rhombohedral Te4O9 [R-3], Cr-on-Te substitution (6-fold site), 1 out of 8; HSE06 hybrid DFT; calculated largest gap near E_F: 2.523 eV; calculated E_gap (HOMO-LUMO): 2.523 eV